Calculated properties

[PBEsol] CsTe2O6 (Fd-3m, no. 227), V_{Te} (q = 0) center, cell size N_atoms = 36: density of states within about 0.4 eV of the Fermi level = 0.525 states/eV per atom
[PBEsol] VSi2O6 (C2/c, no. 15): lowest optical phonon at the zone centre (negative if imaginary) = 97.30 cm⁻¹
[r2SCAN] Sr2Ca2Mg2P2BiSb (Cm, no. 8): mean electron mass = 0.34 electron masses
[HSEsol] Sc2CuGa2 (P4/mbm): density of states within about 0.4 eV of the Fermi level = 0.495 states/eV per atom
[MACE-MPA-0 (machine-learned potential)] Ba2Pt6AlP (R-3m, no. 166) (remark: without LO-TO splitting): top optical phonon = 337 cm⁻¹
[HSE06] Ni12Sn3Sb (P4/mmm, no. 123): density of states within about 0.4 eV of the Fermi level = 0.290 states/eV per atom
[HSE06] Sr6Rh2Ag (P-31m), (11-20) surface, 14.7 Å film (remark: doubtful: it includes the strain energy of another functional's geometry): surface energy = 0.56 J/m²
[r2SCAN] Fr2WBr6 (Fm-3m, no. 225), (111) surface plane, slab thickness = 12.3 Å: work function = 4.05 eV
[vdW-DF2] L12 Fe3Pt (Pm-3m, no. 221), Cu_{Fe} center, 1-in-24 replacement (remark: doubtful: it includes the strain energy of another functional's geometry): substitution energy = 0.09 eV
[r2SCAN] Mo2S2SeTe, Br_{Se} center in a sheet, 1-in-6 replacement: calculated widest gap near the Fermi level = 0.898 eV, calculated gap between filled and empty levels = 0.174 eV
[PBEsol] Nb2Ni7 (C2/m, no. 12), (001) surface plane, slab thickness = 17.6 Å: surface energy = 2.68 J/m²
[r2SCAN] YRh2B2C (I4/mmm, no. 139), (100) surface plane, slab thickness = 7.5 Å: surface energy = 2.01 J/m²
[r2SCAN+rVV10] InRhBr6 (C2) (remark: doubtful): hole mass (harmonic mean over directions) = 2.083 m_e
[LDA] AcHO2 (P2_1/m, no. 11), (100) surface plane, slab thickness = 8.7 Å (remark: doubtful: it includes the strain energy of another functional's geometry): surface energy = 0.63 J/m²
[HSE06] CuZnTe2 (P3m1), (11-20) surface, 8.3 Å film: work function = 5.61 eV
[LDA] La5YIn6 (C2/m, no. 12), V_{La} (q = 0) center (site 1 of 3), 24-atom simulation cell, with respect to the elemental phases (remark: doubtful: it includes the strain energy of another functional's geometry): defect formation energy = 2.42 eV
[r2SCAN+D3(BJ)] WSSe (Pm, no. 6): lattice constant a = 5.594 Å, lattice constant b = 3.234 Å, lattice constant c = 6.682 Å, density = 8.468 g/cm³, mean distance to the nearest neighbour = 2.443 Å, β of the conventional cell = 107.0 °
[HSE06] Sn4S5 (I4/m, no. 87): density of states within about 0.4 eV of the Fermi level = 0.332 states/eV per atom
[HSE06] InGa2P2Sb (Imm2, no. 44), (100) surface plane, slab thickness = 8.1 Å: mean distance to the nearest neighbour = 2.426 Å, distance between the film's outermost nuclei = 6.862 Å, shortest distance between two atoms = 2.336 Å
[PBEsol] ZrIr2 (I4_1/amd, no. 141): density of states within about 0.4 eV of the Fermi level = 0.617 states/eV per atom
[MS-PBEl] PdHg (P2_13, no. 198): calculated band gap = 0.00 eV
[PBEsol] Sr2SiO4 (strontium orthosilicate) (P2_1/m, no. 11), (100) surface plane, slab thickness = 10.4 Å: ionization potential = 5.60 eV
[HSE06] CsAsF4 (cesium tetrafluoroarsenate(III)) (C2, no. 5), (100) surface plane, slab thickness = 11.4 Å: electron affinity = 1.47 eV
[LDA] romarchite (stannous oxide), freestanding sheet, 2-layer-thick film: cleavage energy = 0.49 J/m²
[r2SCAN] Mg2Zn3SSe4 (R3m, no. 160), Bi_{Mg} center (site 2 of 2), 1-in-8 replacement: calculated widest gap near the Fermi level = 1.523 eV, calculated gap between filled and empty levels = 0.000 eV
[HSE06] TiNb4WC4 (P-1, no. 2), Sc_{Ti} center, 1-in-4 replacement: density of states within about 0.4 eV of the Fermi level = 0.288 states/eV per atom
[r2SCAN] TiTaCN (R3m, no. 160), (11-20) surface plane, slab thickness = 6.1 Å: mean distance to the nearest neighbour = 2.052 Å, distance between the film's outermost nuclei = 4.689 Å, shortest distance between two atoms = 1.994 Å
[rVV10] Hf2S2SeTe (P1, no. 1), P_{S} center (site 2 of 4), 1-in-8 replacement (remark: doubtful: it relaxed to a cell whose proportions differ from the given one's by over 8%): density of states within about 0.4 eV of the Fermi level = 0.230 states/eV per atom
[HSE06] ScNi2Al (Fm-3m), Zn substituting for Ni, 1 in 16: density of states within about 0.4 eV of the Fermi level = 0.421 states/eV per atom
[HSE06] RuAl6 (Cmcm, no. 63), In_{Al} center (site 3 of 3), 1-in-24 replacement (remark: doubtful: it includes the strain energy of another functional's geometry): substitution energy = 0.80 eV
[r2SCAN] Ag2AlTe3 (Cc, no. 9), V_{Te} (q = 0) center (site 3 of 3), cell size N_atoms = 36: density of states within about 0.4 eV of the Fermi level = 0.413 states/eV per atom
[PBEsol] Co2NiAl3 (Cmmm, no. 65): net moment = 0.15 μB per atom